the reaction MoN(CO)2* → MoN(CO)* + CO* on Mo(110) / r2SCAN+rVV10//rev-vdW-DF2 (remark: this method puts whole depositions too far uphill) / reaction energy (each species adsorbed separately): 0.24 eV
otherwise clean silicon (001)-2×1 surface with one phosphorus atom just beneath the site, reaction SiH2* → SiH* + H* (decomposition of an adsorbed fragment; the group's H moves to a surface Si atom that is two bonds from its site) bridging the two atoms of one dimer (Si and Si), surface cell area 2.36 nm² / HSE06-D3(BJ)//r2SCAN+rVV10 (remark: not checked against measurements) / reaction energy: -0.04 eV
Ta₃N₅ in the amorphous state, reaction Ta-N + H2O → Ta-OH + H-N of one molecule with one Ta-N bond, min. found across such bonds / rev-vdW-DF2 on r2SCAN+rVV10 geometries (remark: the same calculation in r2SCAN+rVV10 missed its lab check on reaction energies; a learned potential made the glass; the search is unsure in glasses with a metal; the attacked bond doesn't fully break) / reaction energy (from the free gas and the empty glass, negative if favourable): -1.30 eV
SiCl₂OCH(CH₂N(CH₃)₂)(CH₃)* + Cl* formation from SiCl₃OCH(CH₂N(CH₃)₂)(CH₃)* on (100)-oriented, nickel-terminated δ-Ni₂Si (axes chosen so that b < a < c) / optB88-vdW//rev-vdW-DF2 (remark: not checked against measurements) / reaction energy (each species adsorbed separately): -1.26 eV
SiFI_ads → SiF_ads + I_ads on silicon-terminated TiSi₂(111) with the C54 structure / optB88-vdW//rev-vdW-DF2 (remark: not checked against measurements) / reaction energy (each species adsorbed separately): 0.04 eV
the reaction SiHBr2* → SiHBr* + Br* on Si-terminated Mo3Si(110) / rev-vdW-DF2 (remark: not checked against measurements) / reaction energy (each species adsorbed separately): -0.09 eV
β-Si₃N₄(0001) with surface densities of 6.0 NH₂/nm² and 6.0 NH/nm², etch step (*N)2(*NH)SiF + ClF3(g) → (*N)2SiF2 + *NH(ClF2) (ClF3 breaking the Si-N back bond (to *NH)), surface unit cell of 1.50 nm² / ωB97M-V//r2SCAN+rVV10 (remark: not checked against measurements; other bonds change too) / reaction energy (from the separated reactants to the product, at the best site found): 1.41 eV
IrH(CO)* → IrH* + CO* on Ir(111) / optB88-vdW//rev-vdW-DF2 (remark: this method puts whole depositions too far uphill) / reaction energy (each species adsorbed separately): 0.19 eV
surface reaction BO(ads) → B(ads) + O(ads) on Ru(101̄5) / RPBE//rev-vdW-DF2 (remark: not checked against measurements) / reaction energy (each species adsorbed separately): 0.42 eV
reaction SiHF₂* → SiHF* + F* on Ru/Si-terminated CsCl-type RuSi(110) / rev-vdW-DF2 (remark: not checked against measurements) / reaction energy (each species adsorbed separately): 0.96 eV
carbon-depositing step CCHCHCC* → CHCHCC* + C* on mixed aluminum/rhodium-terminated RhAl(110) / r2SCAN+rVV10//rev-vdW-DF2 (remark: not checked against measurements) / reaction energy (each species adsorbed separately): 1.15 eV
the reaction Si3H8* → SiH3SiH2* + SiH3* on Si-terminated tetragonal WSi2(112) / optB88-vdW//rev-vdW-DF2 (remark: not checked against measurements) / reaction energy (each species adsorbed separately): -1.38 eV
the reaction CHOH* → HCO* + H* on Si-terminated hexagonal MoSi2(10-11) / rev-vdW-DF2 (remark: not checked against measurements) / reaction energy (each species adsorbed separately): -0.80 eV
reaction Ti(N(CH3)2)Cp(NH)* → Ti(N(CH3)2)(Cp)* + NH* on N/Ti-terminated TiN(100) / rev-vdW-DF2 (remark: this method puts whole depositions too far uphill) / reaction energy (each species adsorbed separately): 2.01 eV
reaction CH2NH* → CH2N* + H* on Si-terminated ZrSi2(021) (axes c < a < b) / rev-vdW-DF2 (remark: not checked against measurements) / reaction energy (each species adsorbed separately): -0.40 eV
the reaction NH2* → NH* + H* on Al/Ni-terminated NiAl(110) / rev-vdW-DF2 (remark: not checked against measurements) / reaction energy (each species adsorbed separately): -0.17 eV
reaction Al(acac)(CH3)2* → Al(CH3)2* + acac* on Al-terminated θ-CuAl2(001), acac: acetylacetonate / rev-vdW-DF2 (remark: this method puts whole depositions too far uphill; the surface itself rearranges) / reaction energy (each species adsorbed separately): 0.60 eV
elementary step *CH₃CH₂CH₂CH → *CH₃CH₂CH₂C + *H over Sc/Si-terminated ScSi(010) (lattice parameters ordered c < a < b) / rev-vdW-DF2 (remark: not checked against measurements; the program warned about an electronic state) / reaction energy (each species adsorbed separately): -0.19 eV
CH₃N(CH)NH₂* → CH₃NCH* + NH₂* on Rh(111) / RPBE//rev-vdW-DF2 (remark: not checked against measurements) / reaction energy (each species adsorbed separately): -1.35 eV
Ti(C₂H₅)Cl₃* decomposition to TiCl₃* + C₂H₅* on an Al-terminated γ-TiAl(110) slab / optB88-vdW//rev-vdW-DF2 (remark: this method puts whole depositions too far uphill) / reaction energy (each species adsorbed separately): 0.37 eV
the reaction CH3Cl* → CH3* + Cl* on Al-terminated RuAl(100) / rev-vdW-DF2 (remark: not checked against measurements) / reaction energy (each species adsorbed separately): -2.30 eV
reaction SiN(C(CH3)(NCH3))(CH3)* → Me-amd* + Si* on Si-terminated IrSi(011) (axes b < a < c), Me-amd: N,N'-dimethylacetamidinate / r2SCAN+rVV10//rev-vdW-DF2 (remark: not checked against measurements) / reaction energy (each species adsorbed separately): 0.33 eV
amorphous hydrogenated silicon carbonitride (a-SiCN:H) containing 39 at.% hydrogen (Si₃₆N₂₂C₂₈H₅₄ model), reaction Si-CH3 + NH3 → Si-NH2 + CH4 of one molecule with one Si-CH3 bond, 3 typical bonds, averaged / r2SCAN on r2SCAN+rVV10 geometries (remark: the same calculation in r2SCAN+rVV10 missed its lab check on reaction energies; the glass is a bond-switching model) / reaction energy (from the free gas and the empty glass, with the by-product removed to the gas, negative if favourable): -0.81 eV
the reaction SiHOC(CH3)(CHC(CH3)(O))* → acac* + SiH* on Cu(111), acac: acetylacetonate / RPBE//rev-vdW-DF2 (remark: not checked against measurements) / reaction energy (each species adsorbed separately): 0.62 eV
the reaction acac* + HI* → Hacac* + I* on Co(0001), Hacac: acetylacetone (enol), acac: acetylacetonate / r2SCAN+rVV10//rev-vdW-DF2 (remark: not checked against measurements) / reaction energy (each species adsorbed separately): -1.30 eV
otherwise H-covered Si(001)-2×1, reaction PH2* + H* → PH* + H2(g) (elimination from an adsorbed fragment; the group's H leaves with the other site's H, and its P atom bonds to that site) at the two atoms of one dimer (Si-PH2 and Si-H), 2.36 nm² cell / rev-vdW-DF2//r2SCAN+rVV10 (remark: not checked against measurements) / reaction energy (to the separated products): 1.07 eV / reaction energy (to the adsorbed products, before desorption): 1.00 eV / desorption energy of the gaseous product: 0.07 eV
amorphous HfO₂ surface with an OH density of 6.7 nm⁻², reaction O-H* + WF6 → O-WF5* + HF, 1.19 nm² surface unit cell / HSE06-D3(BJ)//r2SCAN+rVV10 (remark: not checked against measurements; one patch of a glass that a learned potential made) / reaction energy (from the separated reactants to the adsorbed products): -1.88 eV / reaction energy (from the separated reactants to the separated products): -1.20 eV / desorption energy of the gaseous product: 0.67 eV
amorphous WO3 with 4.1 OH per nm² (a model of tungsten's native oxide), carrying the product of O-H* + Ru(EtCp)2 → O-Ru(EtCp)* + EtCpH, reaction Ru(EtCp)* + H2 → RuH* + EtCpH, 1.46 nm² surface unit cell / r2SCAN+rVV10 (remark: not checked against measurements; one patch of a glass that a learned potential made; the reference surface relaxed to a lower form) / reaction energy (from the separated reactants to the separated products): 2.94 eV
amorphous MoO3 with 4.1 OH per nm² (a model of molybdenum's native oxide), reaction [C2H3O2]* + Hf(NMe2)4 → NMe2* + [C2H3O2]Hf(NMe2)3* (Hf(NMe2)4 = tetrakis(dimethylamido)hafnium) at a full inhibitor layer of acetic acid (bound by AcOH + OH* → C2H3O2* + H2O; 4.1 per nm²), less one molecule per cell,, 1.46 nm² cell / r2SCAN+rVV10 (remark: not checked against measurements; a structure isn't fully relaxed; one patch of a glass that a learned potential made; the reference layer relaxed to a lower form) / reaction energy (from the separated reactants to the adsorbed products): -1.87 eV
amorphous InGaZnO₄ surface with an OH density of 6.9 nm⁻², reaction aniline → NHPh* + H* (by N-H scission), 1.16 nm² surface unit cell / r2SCAN+rVV10 (remark: not checked against measurements; one patch of a glass that a learned potential made; the slab has a lower form) / reaction energy (from the separated reactants to the adsorbed products): -1.29 eV
reaction Al(Cp)* → Al* + (Cp)* on Al-terminated Al3Ti(110) / rev-vdW-DF2 (remark: this method puts whole depositions too far uphill) / reaction energy (each species adsorbed separately): 0.42 eV
H atom transfer from adsorbed COOH to the Si-terminated TaSi₂(101̄2) surface, leaving CO₂* / r2SCAN+rVV10//rev-vdW-DF2 (remark: not checked against measurements; the surface itself rearranges) / reaction energy (each species adsorbed separately): -0.18 eV